amorphous Al2O3 with 7.2 OH per nm², surface Al atom (bonded to 5 O, and to O of the adsorbate; 1.9 Å below the adsorbate-free surface's top heavy atom) beside intact adsorbed Si(OEt)4, coverage 0.45 per nm² by r²SCAN ΔSCF on r²SCAN+rVV10 geometries (remark: its lab check passed, but had no case like this; one small patch, and a learned potential made the glass; the surface is metastable, as it has a lower form; its calibration, in a metal, may not carry over) → Al 2p3/2 binding energy (referenced to the vacuum level of the adsorbate-free surface, calibrated to one measured line) 79.96 eV
bare AlN(10-10), surface Al atom (bonded to 3 N, and to B of the adsorbate; level with the adsorbate-free surface's top heavy atom) beside reacted B2H6 (rearranged), coverage 1.08 per nm² by HSE06 ΔSCF on r²SCAN+rVV10 geometries (remark: its lab check passed, but had no case like this; its calibration, in a metal, may not carry over; other products may be lower) → Al 2p3/2 binding energy (referenced to the vacuum level of the adsorbate-free surface, calibrated to one measured line) 78.86 eV
uncovered (111) face of aluminum, surface Al atom (bonded to 9 Al, and to Co of the adsorbate; 0.2 Å above the adsorbate-free surface's top heavy atom; one of 3 alike) beside the adsorbed product of the step CoCp(CO)2 → Co(C5H5)(CO)* + CO*, adsorbate coverage of 0.91 per nm² by r²SCAN ΔSCF on r²SCAN+rVV10 geometries (remark: its lab check passed, but had no case like this; the product may have lower forms) → Al 2p3/2 binding energy (referenced to the Fermi level, calibrated to one measured line) 72.80 eV, Al 2p3/2 BE shift from the substrate signal 0.14 eV, Al 2p3/2 core-level shift excluding final-state screening, relative to the same line of the substrate 0.17 eV, core-hole screening contribution to the Al 2p3/2 BE shift relative to the substrate signal -0.03 eV